Computed values

Crystal, System, Method, Remark, Result
aqueous cleavage of the B-O bond of B(OH)2-OH by H2O2 (keeping its O-O bond), "3 further explicit waters, etchant at 1 mol/L, associative path", DLPNO-CCSD(T)/CBS//B3LYP-D4 plus ωB97M-V/SMD solvation, "this method missed its lab check; in ωB97M-V/SMD it lies below a neighboring minimum, so is no barrier from that side", "ΔG‡(TS1) vs. separated reactants (B–O formation + H transfer, 25 °C) 67.7 kJ/mol; relative free energy of the second transition structure (H transfer) at 25 °C, with the sum of the isolated reactants set to zero 61.3 kJ/mol"
oxidation of the SiGe model compound SiH(GeH3)F–H at the Si–H bond with HO2⁻ in aqueous solution, "3 further explicit waters, etchant at 1 mol/L, multistep oxidation", ωB97M-V/C-PCM//B3LYP-D4, "this method missed its lab check; no saddle was found, so a constrained structure stands in for it; in ωB97M-V/SMD it lies below a neighboring minimum, so is no barrier from that side", "G_rel of the 1st TS (forming Si–O bond, 25 °C, zero at separated reactants) 29.1 kJ/mol"
aqueous oxidation of the Si-H bond of Si(SiH3)(CH3)(OH)-H (a cluster model of silicon with carbon) by HO2⁻, "3 further explicit waters, etchant at 1 mol/L, multistep oxidation", PBE0-D3(BJ)/SMD//B3LYP-D4, "this method missed its lab check; no saddle was found, so a constrained structure stands in for it", "G_rel of the 1st TS (forming Si–O bond, 25 °C, zero at separated reactants) 30.0 kJ/mol"
peracetic acid (PAA) oxidation of the Si–Si bond of the Si model cluster SiH2(OH)–Si(SiH3)3 in aqueous solution, "3 further explicit waters, etchant at 1 mol/L, multistep oxidation", ωB97M-V/C-PCM//B3LYP-D4, "this method missed its lab check; in ωB97M-V/SMD it lies below a neighboring minimum, so is no barrier from that side", "ΔG‡(TS1) vs. separated reactants (Si–O formation + H transfer, 25 °C) 73.2 kJ/mol"
the aqueous cleavage of the Si-H bond of SiF3-H by HF2⁻, "3 further explicit waters, etchant at 1 mol/L, associative path", ωB97M-V/C-PCM//B3LYP-D4, "this method missed its lab check; no saddle was found, so a constrained structure stands in for it; in ωB97M-V/SMD it lies below a neighboring minimum, so is no barrier from that side", "G_rel of the 1st TS (forming Si–F bond, 25 °C, zero at separated reactants) 33.8 kJ/mol"
wet-chemical oxidation of SiGe by aqueous peracetic acid as modeled at the Ge-H bond of the Ge(SiH3)F2-H cluster, "3 further explicit waters, etchant at 1 mol/L, multistep oxidation", r2SCAN-D4/SMD//B3LYP-D4, "this method missed its lab check; in ωB97M-V/SMD it lies below a neighboring minimum, so is no barrier from that side", "ΔG‡(TS1) vs. separated reactants (Ge–O formation + H transfer, 25 °C) 18.2 kJ/mol"
"Si-Br bond breaking on halogen-etched silicon with H2O as the attacking species (SiH(SiH3)2-Br cluster, aq.)", "3 further explicit waters, in pure water, associative path", ωB97M-V/C-PCM//B3LYP-D4, "this method missed its lab check; no saddle was found, so a constrained structure stands in for it", "G_rel of the 1st TS (forming Si–O bond, 25 °C, zero at separated reactants) 26.8 kJ/mol"
HF2⁻ attack on Ge(SiH3)F2–H (molecular model of SiGe) in water with rupture of the Ge–H bond, "3 further explicit waters, etchant at 1 mol/L, associative path", ωB97M-V/C-PCM//B3LYP-D4, "this method missed its lab check; no saddle was found, so a constrained structure stands in for it", "G_rel of the 1st TS (forming Ge–F bond, 25 °C, zero at separated reactants) 11.4 kJ/mol"
OH⁻ attack on SiH2(SiH3)–F (molecular model of silicon after a halogen etch) in water with rupture of the Si–F bond, "3 further explicit waters, etchant at 1 mol/L, associative path", ωB97M-V/SMD//B3LYP-D4, "this method missed its lab check; no saddle was found, so a constrained structure stands in for it; in ωB97M-V/SMD it lies below a neighboring minimum, so is no barrier from that side", "ΔG‡(TS1) vs. separated reactants (Si–O formation + H transfer, 25 °C) 32.2 kJ/mol"
aqueous-phase hydrolytic Si–Cl bond scission facilitated by HF in the SiH(SiH3)2–Cl cluster representing a halogen-etched Si surface, "3 further explicit waters, etchant at 1 mol/L, associative path", ωB97M-V/SMD//B3LYP-D4, "this method missed its lab check; no saddle was found, so a constrained structure stands in for it", "G_rel of the 1st TS (forming Si–O bond, 25 °C, zero at separated reactants) 35.1 kJ/mol"
aqueous oxidation of the Si-Sb bond of SiH2(OH)-SbH2 (a cluster model of antimony-doped silicon) by H2O2, "3 further explicit waters, etchant at 1 mol/L, multistep oxidation", LC-ωPBE-D3(BJ)/SMD//B3LYP-D4, "this method missed its lab check; in ωB97M-V/SMD it lies below a neighboring minimum, so is no barrier from that side", "ΔG‡(TS1) vs. separated reactants (Si–O formation + H transfer, 25 °C) 76.5 kJ/mol"
the aqueous cleavage of the Si-H bond of Si(SiH3)(PH2)(OH)-H (a cluster model of silicon with phosphorus) by HF, "3 further explicit waters, etchant at 1 mol/L, associative path", r2SCAN-D4/SMD//B3LYP-D4, "this method missed its lab check; in ωB97M-V/SMD it lies below a neighboring minimum, so is no barrier from that side", "G_rel of the 1st TS (Si–F formation with 2-fold H transfer, 25 °C, separated reactants as reference) 46.5 kJ/mol"
HF2⁻ attack on GeH(SiH3)F–H (molecular model of SiGe) in water with rupture of the Ge–H bond, "3 further explicit waters, etchant at 1 mol/L, associative path", r2SCAN-D4/SMD//B3LYP-D4, "this method missed its lab check; no saddle was found, so a constrained structure stands in for it", "G_rel of the 1st TS (forming Ge–F bond, 25 °C, zero at separated reactants) 27.1 kJ/mol"
"Si-Cl bond breaking on halogen-etched silicon with H2O as the attacking species (SiH(SiH3)2-Cl cluster, aq.)", "3 further explicit waters, in pure water, associative path", ωB97M-V/SMD//B3LYP-D4, "this method missed its lab check; no saddle was found, so a constrained structure stands in for it", "G_rel of the 1st TS (forming Si–O bond, 25 °C, zero at separated reactants) 27.4 kJ/mol"
the aqueous cleavage of the Ge-O bond of GeF3-OSiH3 (a cluster model of SiGe's oxide) by F⁻, "3 further explicit waters, etchant at 1 mol/L, associative path", ωB97M-V/SMD//B3LYP-D4, "this method missed its lab check; no saddle was found, so a constrained structure stands in for it; in ωB97M-V/SMD it lies below a neighboring minimum, so is no barrier from that side", "ΔG‡(TS1) vs. separated reactants (Ge–O formation + H transfer, 25 °C) 39.2 kJ/mol"
water attack on a Si(OH)F2-CH2SiH3 cluster representing SiC or SiCO with Si–C bond rupture in aqueous medium, "3 further explicit waters, in pure water, associative path", ωB97M-V/C-PCM//B3LYP-D4, "this method missed its lab check; in ωB97M-V/SMD it lies below a neighboring minimum, so is no barrier from that side", "G_rel of the 1st TS (forming Si–O bond, 25 °C, zero at separated reactants) 35.4 kJ/mol"
wet-etch step in which aqueous HF2⁻ breaks the Si-O bond of SiF2-O in a SiF2O(SiH2O) ring model of strained SiO2, "3 further explicit waters, etchant at 1 mol/L, associative path", DLPNO-CCSD(T)/CBS//B3LYP-D4 plus ωB97M-V/SMD solvation, "this method missed its lab check; no saddle was found, so a constrained structure stands in for it", "G_rel of the 1st TS (forming Si–O bond, 25 °C, zero at separated reactants) 31.0 kJ/mol"
aqueous-phase oxidation of Ge(OH)2F-SiH3 (a cluster representing SiGe) at the Ge-Si bond by the HO2⁻ ion, "3 further explicit waters, etchant at 1 mol/L, multistep oxidation", ωB97M-V/SMD//B3LYP-D4, "this method missed its lab check; no saddle was found, so a constrained structure stands in for it", "G_rel of the 1st TS (forming Ge–O bond, 25 °C, zero at separated reactants) 18.8 kJ/mol"
Si–N bond cleavage in SiH(OH)2-NHSiH3 (silicon nitride cluster model) via acid hydrolysis with aqueous H3O⁺, "3 further explicit waters, etchant at 1 mol/L, associative path", DLPNO-CCSD(T)/CBS//B3LYP-D4 plus ωB97M-V/SMD solvation, this method missed its lab check; the vibrations don't confirm a saddle, "G_rel of the 1st TS (forming Si–O bond, 25 °C, zero at separated reactants) 40.6 kJ/mol"
the aqueous oxidation of the Ge-Si bond of GeH(SiH3)F-SiH3 (a cluster model of SiGe) by HO2⁻, "3 further explicit waters, etchant at 1 mol/L, multistep oxidation", ωB97M-V/SMD//B3LYP-D4, "this method missed its lab check; no saddle was found, so a constrained structure stands in for it", "G_rel of the 1st TS (forming Ge–O bond, 25 °C, zero at separated reactants) 21.8 kJ/mol"